Within r2SCAN on r2SCAN+rVV10 geometries, a surface Ir atom (bonded to 9 Ir, and to Br of the adsorbate; 1.2 Å below the adsorbate-free surface's top heavy atom; one of 5 alike) beside reacted TiBr4 (split into Br3Ti (on Ir and O) and Br (on Ir)) on Ir(111) surface with a 1/4 ML (2×2) oxygen overlayer in fcc hollow sites (surface concentration Γ = 0.98 nm⁻²) (remark: other products may be lower) is found to have an Ir Bader charge (ground state) of 0.04 e, a Bader atomic charge q(Ir) in the core-hole final state, hole charge counted of -0.13 e and a peak-to-peak variation of the initial-state iridium 4f7/2 shift among like atoms of 0.19 eV.